Simulation summary

1. tetragonal CrV<sub>3</sub> in P4/mmm, Fe incorporated on the Cr sublattice, sublattice concentration 1/8: r2SCAN substitution energy E<sub>sub</sub> -0.50 eV
2. hexagonal BiTi<sub>4</sub>N<sub>2</sub>S in P-6m2, (11-20)-oriented surface, 4.8 Å thick film: HSE12 calculated VBM–CBM gap 0.00 eV
3. orthorhombic Zr<sub>3</sub>N<sub>2</sub> in Immm, neutral N monovacancy, 35-atom simulation cell, Zr-rich chemical potentials: r2SCAN+SOC formation enthalpy 0.15 eV
4. hexagonal AlLa<sub>6</sub>Sb<sub>2</sub> in P-62m, (10-10)-oriented surface, 7.3 Å thick film: HSE06 calculated VBM–CBM gap 0.00 eV
5. Ru3GeSi2 in P4/mmm, (110) surface, 6.2 Å film: r2SCAN γ<sub>surf</sub> 1.61 J/m²
6. SrRu2O6 in P-31m, Se substituting for O, 1 in 18: MS1 (remark: doubtful: it includes the strain energy of another functional's geometry) substitution energy E<sub>sub</sub> 2.51 eV
7. orthorhombic BiCuO<sub>2</sub> in Immm, S incorporated on the O sublattice, sublattice concentration 1/16: PBEsol calculated largest E<sub>g</sub> near the Fermi energy 0.643 eV, calculated ε(lowest unoccupied) − ε(highest occupied) 0.643 eV
8. tetragonal AgRuZrSc in P4mm, (110)-oriented surface, 9.0 Å thick film: vdW-DF3-opt1 (remark: doubtful: it includes the strain energy of another functional's geometry) γ<sub>surf</sub> 1.62 J/m²
9. orthorhombic Sc<sub>7</sub>Ge<sub>2</sub>Te<sub>2</sub> in Imm2, (010)-oriented surface, 20.6 Å thick film: PBEsol work function 3.81 eV
10. tetragonal NiHf<sub>2</sub> in I4/mcm: TM mean density of states in a window of roughly ±0.2 eV centred on E<sub>F</sub> 0.998 states/eV per atom
11. hexagonal Ni<sub>3</sub>SrSi<sub>2</sub> in P6<sub>3</sub>/mmc, neutral Si monovacancy, 36-atom supercell, referenced to the pure elements: MS-B86bl (remark: doubtful: it includes the strain energy of another functional's geometry) formation enthalpy 2.73 eV
12. cubic IrBaCsH<sub>6</sub> in F-43m, (110)-oriented surface, 11.7 Å thick film: vdW-DF calculated VBM–CBM gap 2.71 eV
13. monoclinic TlGeF<sub>2</sub>Br in P2<sub>1</sub>/m, freestanding sheet, 2-layer slab: LDA (remark: doubtful: the cell may not be fully relaxed) conduction band minimum below the vacuum level 3.61 eV
14. orthorhombic Rh<sub>3</sub>Ir<sub>5</sub> in Cmmm: PBEsol mean density of states in a window of roughly ±0.4 eV centred on E<sub>F</sub> 1.070 states/eV per atom
15. trigonal ThCs<sub>2</sub>Cl<sub>6</sub> in P-3m1, neutral Cs monovacancy, supercell of 27 atoms: HSE06 calculated largest E<sub>g</sub> near the Fermi energy 6.133 eV, total spin magnetic moment of the cell 1 Bohr magnetons, largest local magnetic moment (spin contribution) 0.064 Bohr magnetons
16. Zr3Ge3N8 in Imm2, neutral Li interstitial, 28-atom cell: PBEsol calculated largest E<sub>g</sub> near the Fermi energy 0.841 eV, calculated ε(lowest unoccupied) − ε(highest occupied) 0.000 eV